First-principles data

When a Ga atom (bonded to 4 O; 3.02 Å from the defect) at an O vacancy holding one H (charge +1; as H on metal; the missing O was bonded to 3 Ga; nearest metals Ga at 1.7 Å, Ga at 2.1 Å, Ga at 3.0 Å, Ga at 3.0 Å and Zn at 3.1 Å) in amorphous Ga-Zn oxide (Ga:Zn = 2:1) is calculated with HSE06 on r²SCAN geometries (remark: such values missed their lab check; a learned potential made the glass), the gallium-71 quadrupolar coupling C_Q is -14.3 MHz.
We ran r2SCAN on a Ga atom (bonded to 4 O at 1.82 to 1.89 Å) in amorphous In-Ga-Zn-O (In:Ga:Zn = 3:2:1) (pristine structure from quench run 8) (remark: such values missed their lab check; a learned potential made the glass) and found that its gallium-71 quadrupolar coupling C_Q is 10.5 MHz and its ηQ is 0.72.
We ran LAK on r²SCAN geometries on a Ga atom (bonded to 4 O; 3.41 Å from the defect) at an O vacancy holding two H (charge +2; as one H on metal and a hydroxyl; the missing O was bonded to 1 In and 2 Zn; nearest metals Zn at 1.9 Å, Zn at 2.0 Å, In at 2.1 Å, In at 3.3 Å and Ga at 3.4 Å) in amorphous In-Ga-Zn-O (In:Ga:Zn = 3:1:2) (remark: such values missed their lab check; a learned potential made the glass) and found that its gallium-71 quadrupolar coupling C_Q is 21.2 MHz.
When a Ga atom (bonded to 4 O at 1.83 to 1.89 Å) in amorphous In-Ga oxide (In:Ga = 1:5) (defect-free, quenched sample 7) is calculated with r2SCAN (remark: such values missed their lab check; a learned potential made the glass), the gallium-71 quadrupolar coupling C_Q is -14.8 MHz and the ηQ is 0.51.
When a Ga atom (with a share of the trapped electrons; neighbours O at 1.87, 1.87 and 1.94 Å; nearest metal Zn at 2.53 Å; 1.7 Å from the defect) at an O vacancy holding one H (charge -1; as H on metal; the missing O was bonded to 1 Ga and 3 Zn; nearest metals Zn at 1.5 Å, Ga at 1.7 Å, Zn at 2.0 Å, Zn at 2.3 Å and Ga at 3.5 Å) in amorphous In-Ga-Zn-O (In:Ga:Zn = 1:3:6) is calculated with r2SCAN (remark: such values missed their lab check; a learned potential made the glass; metals trap two of the electrons, and in HSE06 such forms are almost never as stable as charge +1), the gallium-71 quadrupolar coupling C_Q is 15.4 MHz and the ηQ is 0.38.
We ran LAK on r²SCAN geometries on a Ga atom (bonded to 4 O; 3.64 Å from the defect) at an O vacancy (charge 0; the missing O was bonded to 2 In, 1 Ga and 1 Zn; nearest metals In at 1.8 Å, Zn at 1.9 Å, In at 2.3 Å, Zn at 3.2 Å and Ga at 3.2 Å) in amorphous In-Ga-Zn-O (In:Ga:Zn = 1:3:2) (remark: such values missed their lab check; a learned potential made the glass; includes a lasting rearrangement of the glass) and found that its gallium-71 quadrupolar coupling C_Q is -10.9 MHz.
When a Ga atom (with a share of the trapped electrons; neighbours O at 1.87, 1.88 and 1.95 Å; nearest metal Zn at 2.39 Å; 1.68 Å from the defect) at an O vacancy (charge 0; the missing O was bonded to 2 Ga and 1 Zn; nearest metals Ga at 1.7 Å, Zn at 1.9 Å, Ga at 2.9 Å, Ga at 3.0 Å and Ga at 3.6 Å) in amorphous Ga-Zn-O with Ga:Zn = 1:1 is calculated with LAK on r²SCAN geometries (remark: such values missed their lab check; a learned potential made the glass; includes a lasting rearrangement of the glass), the gallium-71 quadrupolar coupling C_Q is 21.6 MHz and the ηQ is 0.87.
We ran r2SCAN on a Ga atom (bonded to 5 O; 3.18 Å from the defect) at an O vacancy with one H 6.0 Å away (charge -1; as H on metal; the missing O was bonded to 1 In and 2 Ga; the metals nearest to the vacant site are In at 2.0 Å, Zn at 2.3 Å, Ga at 2.5 Å, Ga at 3.0 Å and In at 3.1 Å) in amorphous In-Ga-Zn-O (In:Ga:Zn = 2:3:1) (remark: such values missed their lab check; a learned potential made the glass; it may ionize in a larger cell; metals trap two of the electrons, and in HSE06 such forms are almost never as stable as charge +1; the sign means little, as η is near 1) and found that its gallium-71 quadrupolar coupling C_Q is 17.1 MHz and its ηQ is 0.95.